First-principles data

r2SCAN+rVV10 gives (2,4-dimethylpentadienyl)(ethylcyclopentadienyl)ruthenium adsorbed on diamond(100)-(2×1), with one H on each dimer atom (0.99 intact molecules per nm²) a surface deformation energy of 0.00 eV, an adsorbate deformation energy of 0.02 eV, an adsorbate-surface interaction energy E_int at the adsorbed geometry of -0.68 eV and a nonlocal dispersion contribution to the adsorption energy of -0.62 eV.
transition-state theory on HSE06-D3(BJ)//r2SCAN+rVV10 predicts that the etch step CH3Cl(g) → CH3 (on 1 O) + Cl (on 2 Zn) (CH3Cl breaking its C-Cl bond) on bare wurtzite ZnO(10-10) (1.34 nm² cell) (remark: not checked against measurements) has a log10 of the rate of passage through the TS in s⁻¹ per free site from the gas-phase reactant at 1 Torr and 250 °C of -4.7, a log10 of the rate of passage through the TS in s⁻¹ per free site from the gas-phase reactant at 1 Torr and 600 °C of -1.7, a log₁₀ of the surface reaction rate constant k (s⁻¹) from the adsorbed state at 25 °C of -11.2, a log₁₀ of the surface reaction rate constant k (s⁻¹) from the adsorbed state at 250 °C of -1.2 and a log₁₀ of the surface reaction rate constant k (s⁻¹) from the adsorbed state at 600 °C of 4.1.